Computed values

[HSE06 + spin-orbit coupling] NbAlSr2O6 (space group Fm-3m), p-type carriers: max. power factor/τ (T = 300 K) = 32 ×10¹⁰ W/(m K² s), max. power factor/τ (T = 600 K) = 69 ×10¹⁰ W/(m K² s), max. power factor/τ (T = 900 K) = 93 ×10¹⁰ W/(m K² s)
[r2SCAN + spin-orbit coupling] SrGe(PO4)2 (space group C2/c), electrons: maximum PF/τ at 300 K with a Seebeck coefficient of at least 100 μV/K in magnitude = 3.3 ×10¹⁰ W/(m K² s), maximum PF/τ at 600 K with a Seebeck coefficient of at least 100 μV/K in magnitude = 12 ×10¹⁰ W/(m K² s)
[r2SCAN + spin-orbit coupling] SrSeO3 (space group P21/m), p-type carriers: max. power factor/τ (T = 300 K) = 13 ×10¹⁰ W/(m K² s), max. power factor/τ (T = 600 K) = 25 ×10¹⁰ W/(m K² s), max. power factor/τ (T = 900 K) = 32 ×10¹⁰ W/(m K² s)
[HSE06 + spin-orbit coupling] NaAlH4 (space group I41/a), electrons: maximum PF/τ at 300 K with a Seebeck coefficient of at least 100 μV/K in magnitude = 22 ×10¹⁰ W/(m K² s)
[r2SCAN + spin-orbit coupling] Ba2SrO3 (space group Immm), holes: max. power factor/τ (T = 300 K) = 38 ×10¹⁰ W/(m K² s), max. power factor/τ (T = 600 K) = 62 ×10¹⁰ W/(m K² s), max. power factor/τ (T = 900 K) = 82 ×10¹⁰ W/(m K² s)
[r2SCAN + spin-orbit coupling] BaLiAs (space group P-6m2), electron carriers (remark: The undoped crystal's own electrons and holes change the coefficient by 10 μV/K or more up to 10¹⁸ per cm³ at 900 K, and the second set's often at heavier doping and lower temperature too. Those values hang on the gap, and on giving electrons and holes the same relaxation time. r2SCAN usually makes a gap too narrow. HSE06 gives these bands a gap of 1.20 eV): max. power factor/τ (T = 300 K) = 29 ×10¹⁰ W/(m K² s), max. power factor/τ (T = 600 K) = 60 ×10¹⁰ W/(m K² s), max. power factor/τ (T = 900 K) = 85 ×10¹⁰ W/(m K² s)
[HSE06 + spin-orbit coupling] InSr3P3 (space group Pnma), electron carriers: max. power factor/τ (T = 300 K) = 6.2 ×10¹⁰ W/(m K² s), max. power factor/τ (T = 600 K) = 18 ×10¹⁰ W/(m K² s), max. power factor/τ (T = 900 K) = 28 ×10¹⁰ W/(m K² s)
[r2SCAN + spin-orbit coupling] Cu2AgSbSe4 (space group I-42m), p-type carriers (remark: The undoped crystal's own electrons and holes change the coefficient by 10 μV/K or more up to 10²⁰ per cm³ at 300 K, up to 10²⁰ at 600 K and up to 10²¹ at 900 K, and the second set's often at heavier doping and lower temperature too. Those values, of which some even have their sign reversed, hang on the overlap, and on giving electrons and holes the same relaxation time. r2SCAN can close a real gap): maximum PF/τ at 300 K with a Seebeck coefficient of at least 100 μV/K in magnitude = 11 ×10¹⁰ W/(m K² s)
[r2SCAN + spin-orbit coupling] Al2(SO4)(OH)3Cl·6H2O (space group C2/c), electrons: max. power factor/τ (T = 300 K) = 2.9 ×10¹⁰ W/(m K² s), max. power factor/τ (T = 600 K) = 8.3 ×10¹⁰ W/(m K² s), max. power factor/τ (T = 900 K) = 15 ×10¹⁰ W/(m K² s)
[r2SCAN + spin-orbit coupling] MgCdTe2 (space group Cm), electrons: max. power factor/τ (T = 300 K) = 1.6 ×10¹⁰ W/(m K² s), max. power factor/τ (T = 600 K) = 4.3 ×10¹⁰ W/(m K² s), max. power factor/τ (T = 900 K) = 11 ×10¹⁰ W/(m K² s)
[HSE06 + spin-orbit coupling] ordered In0.125Ga0.875As (space group F-43m), electron carriers: max. power factor/τ (T = 300 K) = 1.2 ×10¹⁰ W/(m K² s), max. power factor/τ (T = 600 K) = 8.8 ×10¹⁰ W/(m K² s), max. power factor/τ (T = 900 K) = 24 ×10¹⁰ W/(m K² s)
[r2SCAN + spin-orbit coupling] GeP2Se6 (space group R3), electron carriers (remark: The undoped crystal's own electrons and holes change the coefficient by 10 μV/K or more up to 10¹⁸ per cm³ at 600 K and up to 10¹⁹ at 900 K, and the second set's often at heavier doping and lower temperature too. Those values hang on the gap, and on giving electrons and holes the same relaxation time. r2SCAN usually makes a gap too narrow. HSE06 gives these bands a gap of 1.01 eV): max. power factor/τ (T = 300 K) = 10 ×10¹⁰ W/(m K² s), max. power factor/τ (T = 600 K) = 20 ×10¹⁰ W/(m K² s), max. power factor/τ (T = 900 K) = 25 ×10¹⁰ W/(m K² s)